zinc oxide, [0001]–[11̄00] shear strain: +2.25%
functional: PBEsol+D3
theoretical energy gap: 0.92 eV
experimental value: unstrained ZnO (P63mc): band gap = 3.2 eV (bulk)

BaSrMgP₂ [Cm]
functional: DD-r²SCANH
theoretical energy gap: 2.10 eV

Hf2ZrS3Se3 [P3m1], at 0.5 GPa
functional: HSE06+D3
theoretical energy gap: 0.92 eV

Mg₂NF [I4₁/amd], (110) biaxial strain, ε = +2%
functional: HSE06@PBE
theoretical energy gap: 3.33 eV